Calculated properties

- intermetallic YAu2Cd (Fm-3m): r2SCAN net magnetic moment μ 0.00 μB per atom
- Li10Mn8Ni9Ge9 (I-4m2): r2SCAN net magnetic moment μ 0.85 μB per atom
- cesium silver manganese chloride Cs2AgMnCl6 (P42/mnm): PBE net magnetic moment μ 0.40 μB per atom
- niobium silicide Nb3Si (I-4): r2SCAN net magnetic moment μ 0.00 μB per atom